Simulation summary

Formula  Space group  Method  Result
YFe2Ge2  I4/mmm  DFT-r2SCAN  quadrupole coupling size (Ge) 31.2 MHz; highest NQR line (Ge) 5.20 MHz
CaPdZnGe2  I-4m2  DFT-r2SCAN  quadrupole coupling size (Zn) 2.17 MHz; highest NQR line (Zn) 0.651 MHz; field gradient Vzz (Ge) 3.67 ×10²¹ V/m²; field gradient's asymmetry (Ge) 0.26; quadrupole coupling size (Ge) 17.4 MHz; highest NQR line (Ge) 2.88 MHz
NbNiZn  P63/mmc  DFT-r2SCAN  quadrupole coupling size (Ni) 6.28 MHz; highest NQR line (Ni) 3.14 MHz; field gradient Vzz (Zn) 3.16 ×10²¹ V/m²; field gradient's asymmetry (Zn) 0.00; quadrupole coupling size (Zn) 9.33 MHz; highest NQR line (Zn) 2.80 MHz
ZrMoSi  Pmmn  DFT-r2SCAN  quadrupole coupling size (Mo) 3.05 MHz; highest NQR line (Mo) 0.876 MHz; field gradient Vzz (Si) 1.81 ×10²¹ V/m²; field gradient's asymmetry (Si) 0.49